First-principles data

Compound & Case & Functional & Remark & ZPE correction to the diffusion activation energy [eV] \\
\hline
additional C atom in a-TaC & mean of the model structures & r²SCAN & not checked against measurements; the glass itself settled at a site, which makes this unsure; a cell of the glass isn't fully settled; the settled glass's own saddles weren't calculated, which makes the barrier unsure; a most stable site has a host atom moved to another place, and a lower one may have been missed; the chain of hops may not join up in DFT; exchange with the host's own atoms wasn't searched, and may be easier; a learned potential made the glass & 0.00 \\
additional C atom in a-Ir45Ta55 & mean of the model structures & r²SCAN & not checked against measurements; a learned potential made the glass & -0.04 \\
additional S atom in a-W2N & mean of the model structures & r²SCAN & not checked against measurements; a site's energy may be too low, if the glass itself settled; the glass itself settled at a saddle, which makes this unsure; a cell of the glass isn't fully settled; the settled glass's own saddles weren't calculated, which makes the barrier unsure; a most stable site has a host atom moved to another place, and a lower one may have been missed; an unconverged hop may be higher; leaves out a cell with no converged saddle; a learned potential made the glass & -0.01 \\